DFT results

| crystal | space group | system | functional | remark | result |
|---|---|---|---|---|---|
| β-Si₃N₄(0001) slab with 6.0 OH and 6.0 NH surface sites per nm² | - | reaction O-H* + WF6 → O-WF5* + HF (first ligand exchange), A_cell = 1.50 nm² | transition-state theory on rev-vdW-DF2//r²SCAN+rVV10 | r2SCAN+rVV10 missed its lab check on barriers; a lower path may exist; other bonds change too | log10 of the rate constant (s⁻¹) for reaction from the adsorbed state at 100 °C 0.0; log10 of the rate constant (s⁻¹) for reaction from the adsorbed state at 200 °C 2.7; log10 of the rate constant (s⁻¹) for reaction from the adsorbed state at 300 °C 4.5; log10 of the rate constant (s⁻¹) for reaction from the adsorbed state at 400 °C 5.8 |
| 4H-SiC | #186 | (Ti_Si–Si_C) defect complex, 4H polytype, charge +1, spin 1/2, on the quasi-cubic site of C and the quasi-cubic site of Si, about C3v symmetry, nucleus: Si with 4 C at 1.84 to 1.98 Å and 1 Ti at 2.57 Å, 4.62 Å from the atom with the most spin, mean of 3 alike | PBEsol on HSE06 geometries | the isotropic part lacks core polarization | ²⁹Si Fermi contact term -2.04 MHz; ²⁹Si anisotropic hyperfine parameter b (with A∥ = a + 2b) -3.13 MHz |
| bare amorphous HfO2 | - | Si atom (in C3H9Si; bonded to 3 C, and to O of the surface) of reacted SiMe3Cl (split into C3H9Si (on O) and Cl (on Hf)), coverage 0.84 per nm² | HSE06 ΔSCF on r²SCAN+rVV10 geometries | not checked against measurements; one small patch, and a learned potential made the glass; other products may be lower | Si 2p3/2 XPS chemical shift vs. Si bonded to 3 C and one Cl in gas-phase TMCS -0.95 eV |
| AlN | - | (Hᵢ–Mg_Al) defect complex, N↑ − N↓ equivalent to 1 μB at q = -1 and 0 μB at q = -2 | HISS | one charge is never the lowest (negative U); the pair isn't bound at some charges; from an extrapolated curve; such barriers missed their lab check, and real ones can be far lower | classical h⁺ capture barrier (CCD curve crossing, q_initial = -2) 1.29 eV |
| pristine (110) face of RuAl | - | ordered monolayer of the phosphonic acid C2H7O3P (R-PO(OH)2 → RPO3H* + ½ H2, R = ethyl) | r²SCAN+rVV10 on rev-vdW-DF2 geometries | this kind of calculation missed its lab check; r2SCAN+rVV10's magnetism here may be an artefact | preferred areal density based on per-molecule energy (3.19 versus 3.99) 3.99 molecules/nm² |
| alpha-Al2O3 | R-3c | La on Al's site next to interstitial H, charge 0, spin 1/2, about C1 symmetry, nucleus: Al with 6 O at 1.86 to 1.98 Å and 1 H at 1.90 Å, 1.9 Å from the atom with the most spin | DD-PBE0 on HSE06 geometries | this charge is never the stable one; the isotropic part lacks core polarization | a_iso(²⁷Al) -30.5 MHz; ²⁷Al dipolar hyperfine coupling b (A_∥ = a_iso + 2b) 3.35 MHz |
| gas-phase ligand exchange MnCp2 + AlH3 → MnHCp + AlH2Cp | - | - | collision-limit rate theory on PW6B95-D3(BJ)//ωB97X-D3(BJ) | not checked against measurements; no saddle was found, and the real rate may be far lower; a ground state's spin is unsure | decadic logarithm of an upper limit on the reaction rate constant in cm³ per molecule per second at 100 °C in the high-pressure limit -11.9; decadic logarithm of an upper limit on the reaction rate constant in cm³ per molecule per second at 200 °C in the high-pressure limit -11.0; decadic logarithm of an upper limit on the reaction rate constant in cm³ per molecule per second at 300 °C in the high-pressure limit -10.4; decadic logarithm of an upper limit on the reaction rate constant in cm³ per molecule per second at 400 °C in the high-pressure limit -10.0 |
| In-Ga-Zn oxide (amorphous, 3:2:1 metal atomic ratio) | - | O atom (bonded to 1 In, 1 Ga and 1 Zn; 2.97 Å from the defect) at an O vacancy (charge 0; the missing O was bonded to 2 In, 1 Ga and 1 Zn; nearest metals Zn at 1.5 Å, Ga at 1.7 Å, In at 2.2 Å, In at 2.7 Å and In at 3.2 Å) | r2SCAN meta-GGA | such values missed their lab check; a learned potential made the glass | ¹⁷O NMR quadrupolar coupling parameter C_Q 3.61 MHz; EFG asymmetry parameter η 0.37 |
| amorphous GeS2 | - | reaction S-S + H2O → S-OH + H-S of one molecule with one S-S bond, lowest found in a search over such bonds | r²SCAN+rVV10 | barely checked against measurements; a learned potential made the glass; probably about 0.2 eV too low, to judge by coupled cluster on molecules | E(TS) − E(free molecule) − E(empty glass) 1.65 eV |
| non-crystalline In₂O₃ | - | In atom (bonded to 5 O at 2.06 to 2.41 Å), defect-free, melt-quenched sample 6 | HSE06 on r²SCAN geometries | such values missed their lab check, which had only other elements; a learned potential made the glass | QCC C_Q for In-115 241 MHz |
| Ti₅Si₃ | #193 | one Br atom captured by the Si monovacancy, Br coordinated by 9 Ti and 2 Si, vacancy formation energy included, Br referenced to Br₂ gas and removed Si to elemental Si | r2SCAN meta-GGA | not checked against measurements | solution energy E_sol excluding zero-point energy 1.85 eV; ZPE-corrected solution energy 1.87 eV |
| glassy MgAl₂O₄ | - | reaction Al-O + HF → Al-F + H-O of one molecule with one Al-O bond, one scissile bond of 1.75 Å chosen for a low-energy product, 4 O around the attacked Al, 2 Al and 1 Mg around the leaving O at 96° and 132° to the scissile bond | PBE0-D3(BJ) on r²SCAN+rVV10 geometries | a learned potential made the glass | calculated E_g(Γ) before the molecule arrives 6.06 eV |
| amorphous In-Ga-Zn oxide (In:Ga:Zn = 1:1:4) | - | O atom (bonded to 2 In and 2 Zn at 1.96 to 2.19 Å), defect-free, quenched sample 5 | HSE06 on r²SCAN geometries | such values missed their lab check; a learned potential made the glass | ¹⁷O NMR quadrupolar coupling parameter C_Q -1.94 MHz |
| atomic I adsorbed on Si-terminated tetragonal MoSi2(112) precovered with 3.6 (Cp) per nm² | - | slab cell with a surface area of 1.65 nm² | RPBE//rev-vdW-DF2 | the same calculation in rev-vdW-DF2 missed its lab check on clean surfaces; the search may have missed a lower arrangement of the layer | E_ads (negative if bound) -1.24 eV |
| Ru(0001) with 0.25 ML of O in hcp hollows, (2×2) | - | band of the C-C stretch of CH bonded to two C and Pt (mixed with the bend of CH bonded to two C and Pt; the 3rd highest in wavenumber of 4 such; one mode per cell) at the reacting site after the step Pt(MeCp)Me3 → C9H15Pt* + H* (Pt(MeCp)Me3 dissociates at a C-H bond of the ring's methyl), 1.0 nm² per periodic cell | rev-vdW-DF2 | not checked against measurements; the product may have lower forms | I_IR per cell (E ⊥ surface) 0.0 km/mol |
| amorphous In-Ga-Zn oxide (In:Ga:Zn = 1:4:1) | - | Ga atom (bonded to 4 O; 3.04 Å from the defect) at an O vacancy (charge +2; the missing O was bonded to 2 Ga and 1 Zn; nearest metals Ga at 2.2 Å, Zn at 2.5 Å, Ga at 2.9 Å, Ga at 3.0 Å and Ga at 3.2 Å) | r2SCAN meta-GGA | not checked against measurements; a learned potential made the glass; includes a lasting rearrangement of the glass; without the cell's charged background, about 0.2 eV higher per unit of positive charge; with the core hole its sign may differ | initial-state Ga 1s core-level shift (CLS) from the mean Ga binding energy in the defect-free film 0.32 eV; Ga 1s BE shift (initial state only, same atom, defective minus pristine) -0.12 eV |
| ZnO | - | Ir_Zn center, N↑ − N↓ equivalent to 1 μB at q = +2 and 2 μB at q = +1 | HSE06 hybrid DFT | such energies were too low in their lab check | vertical defect-to-conduction-band transition energy, initial charge +1 2.07 eV; vertical emission energy for radiative capture of a hole by the defect in charge state +1 0.47 eV |
| Ta₃B₄ | #71 | - | RPBE | not checked against measurements | total Fermi surface area, summed over both spins 28.5 Å⁻²; mean Fermi velocity v_F 7.56 ×10⁵ m/s; density of states at the Fermi level 0.265 states/(eV atom) |
| CH₄ adsorbed on the Pt(111)(2×2)-O surface with O in fcc hollows at 1/4 ML | - | molecular adsorbate, areal density 0.94 nm⁻² | r²SCAN+rVV10 | - | slab deformation energy 0.00 eV; deformation energy of the adsorbate 0.01 eV; adsorbate-surface interaction energy E_int at the adsorbed geometry -0.27 eV; non-local dispersion part of the adsorption energy -0.16 eV; change in vibrational zero-point energy (ZPE) due to adsorption 0.01 eV; largest harmonic wavenumber of the adsorbed species 3152 cm-1 |
| GaSb | - | Sr_Ga center | HSE06 hybrid DFT | not checked against measurements | minimum stable charge state -1 e |
| ZrC | Fm-3m | Na on Zr's site | optB86b-vdW on r²SCAN geometries | not checked against measurements | Na impurity formation energy, referenced to bulk Na and bulk Zr 7.07 eV |
| Sb₂Te₃ | - | primary Sb recoil, tetradymite-type (R-3m), 6-fold Te coordination of the PKA, 140 atoms, 0 K, r2SCAN+rVV10 lattice constants, PKA direction [-0.84 1 -0.16 -0.28] in four-index hexagonal notation, 14° from the nearest PKA→neighbour bond vector, passing 0.8 Å from the Te atom 3.1 Å along its path, one run with E_PKA = 10.9 eV | r²SCAN molecular dynamics | - | elapsed time t at peak PE 188.2 fs; distance of the primary knock-on atom (PKA) from its initial position when the potential energy is highest 1.36 Å; shortest Sb-Sb interatomic distance in the supercell during the trajectory 3.31 Å; minimum Sb–Te distance reached in the cell 2.11 Å; shortest Te-Te interatomic distance in the supercell during the trajectory 2.39 Å |
| P2O5-SiO2 glass with an atomic ratio Si:P of 8:1 (model composition Si₃₂P₄O₇₄) | - | reaction P-O + HBr → P-Br + H-O of one molecule with one P-O bond, breaking one 1.6 Å bond, chosen for its low saddle-point energy, between an attacked P with 4 O ligands and a leaving O linking 2 P at an angle of 133° | r²SCAN+rVV10 | the glass is a bond-switching model | ZPVE contribution to the reactant-complex energy (w.r.t. the infinitely separated molecule and glass) 0.04 eV; ZPE-corrected minus uncorrected reaction energy (both measured from the free gas and the empty glass) 0.14 eV |
| Si-terminated ZrSi₂(021) slab with Ga substituted at one Si site 5.6 Å below the surface | - | axes c < a < b | rev-vdW-DF2 | this method missed its lab check on pure metals | ΔE_sub (Ga from GaH₃(g) − 3/2 H₂(g), Si to Si(s)) -1.23 eV |
| In-Zn-O in the amorphous phase (In:Zn at. ratio 5:1) | - | In atom (neighbours O at 2.07, 2.14, 2.16 and 2.33 Å; H at 1.81 Å; nearest metal Zn at 3.30 Å; 1.81 Å from the defect) at an O vacancy holding two H (charge +2; as one H on metal and a hydroxyl; the missing O was bonded to 3 In; nearest metals In at 1.9 Å, In at 2.2 Å, In at 2.7 Å, In at 3.1 Å and In at 3.3 Å) | LAK ΔSCF on r²SCAN geometries | not checked against measurements; a learned potential made the glass; without the cell's charged background, about 0.2 eV higher per unit of positive charge | In 3d binding energy relative to the average for indium in the defect-free film 0.63 eV |
| adsorbed CHCHCCO on Rh(100) | - | - | rev-vdW-DF2 | this method missed its lab check | E_form (ref. CH₄(g), H₂O(g), H₂(g)) 4.13 eV |
| hydrogenated amorphous silicon carbide (SiC:H) with 42% H (modelled as Si40C44H60) | - | reaction Si-CH3 + H2S → Si-SH + CH4 of one molecule with one Si-CH3 bond, at one 1.85 Å bond picked for a low transition state, with the attacked Si bonded to 4 C, and the leaving C to 3 H and 1 Si at angles of 105°, 111° and 116° to the bond | r²SCAN on r²SCAN+rVV10 geometries | the same calculation in r2SCAN+rVV10 missed its lab check on reaction energies; the glass is a bond-switching model | energy change on reaction (starting from the free gas and the empty glass, by-product lost to the gas phase, negative if energetically favoured) -0.68 eV |
| silanol-terminated SiO₂ (α-cristobalite, (101) face) with 4.9 single ≡Si–OH sites per nm² | - | Sb atom (in C8H23OSb2Si2; bonded to 2 Si and Sb) of the adsorbed product of the step O-Sb(OEt)2* + Sb(SiMe3)3 → O-Sb(OEt)(Sb(SiMe3)2)* + SiMe3(OEt) (earlier: Sb(OEt)3 binds at O-H and loses OEt as EtOH), coverage = 0.61/nm2 | r²SCAN on r²SCAN+rVV10 geometries | the product may have lower forms; less sure, as electrons probably drifted into a level that the hole pulls down | Bader charge on core-ionised Sb, counting the hole's positive charge -0.59 e; Bader electrons gained by the adsorbate upon core-hole creation (overestimates the charge transfer) 0.12 |
| In-Ga-Zn oxide (amorphous, 2:3:1 metal atomic ratio) | - | Ga atom (neighbours O at 1.81, 1.85 and 1.85 Å; nearest metal In at 2.97 Å; 1.63 Å from the defect) at an O vacancy with one H 2.3 Å away (charge 0; as H on metal; the missing O was bonded to 2 In and 1 Ga; the metals nearest to the vacant site are Ga at 1.6 Å, In at 1.9 Å, In at 3.3 Å, In at 3.4 Å and Ga at 3.6 Å) | HSE06 on r²SCAN geometries | not checked against measurements; a learned potential made the glass; this method's Ga and In couplings were 30 to 70% too small in two measured radicals; the isotropic part lacks core polarization; this form is never the stable one in HSE06 | ⁶⁹Ga isotropic HFC constant 940 MHz; principal ⁶⁹Ga hyperfine coupling constant of smallest magnitude 880 MHz; ⁶⁹Ga HFC tensor principal value of intermediate magnitude 886 MHz; principal value of A(⁶⁹Ga) with the largest magnitude 1053 MHz |
| gas-phase abstraction Hf(N(CH3)2)3Cp + CH3 → Hf(CH3NCH2)(N(CH3)2)2Cp + CH4 | - | - | transition-state theory with Eckart tunneling on ωB97M-V//ωB97X-D3(BJ) | not checked against measurements | high-pressure-limit log₁₀(reaction efficiency per collision) at 100 °C -8.5; high-pressure-limit log₁₀(reaction efficiency per collision) at 200 °C -7.7; high-pressure-limit log₁₀(reaction efficiency per collision) at 300 °C -7.2; high-pressure-limit log₁₀(reaction efficiency per collision) at 400 °C -6.7 |
| anatase TiO₂ | - | Mn_Ti center, N↑ − N↓ equivalent to 3 μB at q = 0 and 4 μB at q = -1 | HISS | such values missed their lab check | photon energy of vertical emission on electron capture at charge 0, if radiative 0.69 eV; vertical defect-to-conduction-band transition energy, initial charge -1 3.22 eV |
| rutile SnO₂ | - | Rh_Sn center, charge +1, spin 1, about D2h symmetry, nucleus: Sn with 6 O at 2.05 to 2.14 Å, 3.72 Å from the atom with the most spin, mean of 4 alike | HSE06 hybrid DFT | the isotropic part lacks core polarization | Fermi contact term of the ¹¹⁹Sn hyperfine interaction 26.2 MHz; A_dip(¹¹⁹Sn) (A∥ = A_iso + 2A_dip) -0.85 MHz |